crystal; symmetry; case; theory; remark; result
LiErS2; No. 166; -; r²SCAN; -; cell volume per atom 19.9 A^3/atom
Cs2PbCuF6; No. 225; -; r²SCAN; -; cell volume per atom 18.1 A^3/atom
Tl2HgSnS4; No. 121; -; r2SCAN+rVV10 shifted to the HSE06 gap; -; "RI at 589 nm (polarization ⊥ c) 3.11; refractive index nc at 589 nm 3.24"
MnAu4Zn5; P4/mmm; -; r²SCAN; -; calculated density 12.6 g/cm3
HfZr2Rh2CuAl3; Amm2; -; r²SCAN; metallic, and in good metals electrons carry most of the heat; "bulk/shear modulus ratio 2.16; longitudinal elastic wave velocity (vl) 5.65 km s⁻¹; shear-wave speed cs 3.02 km s⁻¹; mean sound velocity vm 3.37 km s⁻¹; Debye temperature 392 K; minimal lattice thermal conductivity (k_min) 0.99 W m⁻¹ K⁻¹"
BaAgF6; P-1; -; r²SCAN; -; Curie–Weiss θ -15 K
orthorhombic potassium perchlorate; -; -; r²SCAN; -; "number of 3p electrons per potassium atom in filled states 6.0; barycentre of the filled part of the K 3p band referenced to the valence band edge Ev -10.54 eV; number of 3p electrons per chlorine atom in filled states 1.4; barycentre of the filled part of the Cl 3p band referenced to the valence band edge Ev -7.03 eV; number of 2p electrons per oxygen atom in filled states 4.7; barycentre of the filled part of the O 2p band referenced to the valence band edge Ev -2.54 eV"
LaSnSi; Cmcm; -; r²SCAN; -; "spectral width of the hyperbolic regime 0.00 eV; mean imaginary part of the interband dielectric function from 800 to 2500 nm 26"
BaAu5Ga3; No. 63; -; r²SCAN; -; "Re(ε) at 633 nm -11; imaginary part of the relative permittivity at 633 nm 17"
CuAu5Zn8; No. 82; -; r²SCAN; -; "number of 3d electrons per copper atom in filled states 9.8; barycentre of the filled part of the Cu 3d band referenced to the Fermi energy -3.42 eV; number of 5d electrons per gold atom in filled states 9.8; barycentre of the filled part of the Au 5d band referenced to the Fermi energy -4.99 eV; number of 3d electrons per zinc atom in filled states 10; barycentre of the filled part of the Zn 3d band referenced to the Fermi energy -7.73 eV"
LaCoRuGe2; No. 119; -; r²SCAN; -; "shear modulus G 70.8 GPa; modulus of elasticity 178 GPa; Poisson ratio 0.25; calculated density 8.21 g/cm3; bulk modulus (K) 118 GPa; Ranganathan–Ostoja-Starzewski anisotropy index 0.32"
KLiTcBr6; No. 163; -; r2SCAN+rVV10; -; "ab-plane effective electron mass 7.6 m0; effective mass of electrons along the crystallographic c axis 26 m0"
Rb4MnPu3S8; No. 166; -; r2SCAN+rVV10; -; magnetic moment per atom 0.56 Bohr magnetons per atom
LaNi6Al6; Immm; -; r²SCAN; -; "number of 3p electrons per aluminum atom in filled states 2.3; barycentre of the filled part of the Al 3p band referenced to the Fermi energy -3.81 eV"
PbMnO(BO3); No. 62; -; r2SCAN+U; -; "magnitude of ms(Mn) with SOC 3.33 Bohr magnetons; total spin magnetic moment with spin-orbit coupling 4.00 μB per formula unit"
BaCu(SeO3)2; No. 15; -; r²SCAN; -; "effective mass of holes in the b direction 36 m0; effective mass of holes at 5° to the a-axis 38 m0"
Fe2IrSi; No. 216; -; r²SCAN; -; "average Fe Bader charge 0.40 e; average Ir Bader charge -1.48 e; average Si Bader charge 0.68 e"
La3GaO; No. 12; -; r2SCAN+rVV10; -; DOS(EF) 0.42 per eV per atom
C2H5FeN2O2S; No. 14; -; r2SCAN+rVV10; -; "principal component of the electric field gradient at the iron site 4.33 ×10²¹ V/m²; η of the EFG at Fe 0.87; principal component of the electric field gradient at the sulfur site 11.3 ×10²¹ V/m²; η of the EFG at S 0.96; S quadrupolar coupling constant CQ (absolute value) 18.9 MHz; highest ν_NQR(S) 10.8 MHz"
Sc2CuAu3; P4mm; -; r²SCAN; -; "unscreened Drude plasma frequency ħω_p 4.32 eV; minimum principal-axis bare plasma energy ħω_p,min 3.47 eV; energy of the lowest plasmon mode 11.66 eV; opaque-surface solar absorptance α_sol 51 %; visible light transmittance of a 10 nm film 23 %; spectral width of the hyperbolic regime 0.00 eV"
TaFeRhPt; Pmmm; -; r²SCAN; -; "R(450 nm) 62 %; R(550 nm) 62 %; R(633 nm) 60 %; R(650 nm) 60 %"
C10H11F4N3O6; No. 5; -; r2SCAN+rVV10; -; "energy above the hull (EAH) 208 meV/atom; cohesive energy 4.79 eV per atom; calculated density 1.86 g/cm3"
NaMgCuH4; No. 11; -; r²SCAN; -; formation enthalpy -0.20 eV per atom
Fe-langasite Sr3Fe3TaSi2O14; -; -; r2SCAN+U; -; "band gap pressure coefficient -8.0 meV/GPa; computed band gap volume deformation potential 0.77 eV; computed hydrostatic deformation potential of the lowest direct gap (dE/d ln V) 0.44 eV; normalized volume derivative of the magnetic moment, (V/M)(dM/dV) 0.08; bulk modulus (K) 97.3 GPa"
LiPbInO4; No. 74; -; r2SCAN + spin-orbit coupling; -; "valence-band spin splitting Δv 0.00 meV; VB spin-splitting coefficient α 0.00 eV Å; conduction-band spin splitting 0.00 meV; spin-splitting parameter α of the conduction band 0.00 eV Å"
La4Rh2Ag5; P2/m; -; r²SCAN; metallic, and in good metals electrons carry most of the heat; "bulk/shear modulus ratio 3.42; longitudinal elastic wave velocity (vl) 3.34 km s⁻¹; shear-wave speed cs 1.53 km s⁻¹; mean sound velocity vm 1.73 km s⁻¹; Debye temperature 177 K; minimal lattice thermal conductivity (k_min) 0.42 W m⁻¹ K⁻¹"
K2Ag2SiS4; No. 70; -; HSE06; -; computed electronic band gap 3.32 eV
SrPt5Sb2; No. 71; -; r²SCAN; -; formation enthalpy -0.52 eV per atom
Y3Te2S; No. 164; -; r2SCAN+rVV10; -; "average Y Bader charge 1.64 e; average Te Bader charge -1.54 e; average S Bader charge -1.84 e"
SrMg6Sn6; No. 71; 119Sn Mössbauer parameters; r²SCAN; -; mean isomer shift δ with respect to CaSnO3 or SnO2 2.29 mm/s
C11H9NO2; No. 2; -; r2SCAN+rVV10; -; "elastic modulus c24 2.1 GPa; elastic modulus c25 -1.0 GPa; elastic modulus c26 1.1 GPa; elastic modulus c34 -3.4 GPa; elastic modulus c35 10.1 GPa; elastic modulus c36 -0.1 GPa"
Sr6TeSe2S3; No. 12; -; HSE06; -; computed electronic band gap 2.71 eV